Computed values

Task: estimate the HSE result for the Ga3As2Sb (110) surface (space group Cmc2_1) (8.1 Å slab).
Answer: ionisation energy 5.40 eV

Q: What does r2SCAN+rVV10 give for a sheet of Sn3GeS4Se4 (space group Pm) (2 layers)?
A: The ionisation energy is 6.23 eV.